Formula, Case, Theory, Remark, Energy of the heaped or upright form less the flat-lying form [eV]
Ag_5 cluster on TiN(111) with F at 100% of the next-layer N sites, no reaction with the surface, RPBE, "the same calculation in r2SCAN+rVV10 missed its lab check; a larger cell may hold a lower, longer shape; the program warned about an electronic state; an idealized termination", 0.02